DFT results

trigonal Al₃AsP₂ (space group P3m1) by GGA-PBEsol -> energy of formation -0.52 eV/atom